Calculated properties

## CdZnS2 (space group P-4m2, tetragonal), aluminum dopant on a cadmium site (AlCd), 1 of 8 replaced
PET-OMAD-S (machine-learned potential) results
substitution energy: -0.54 eV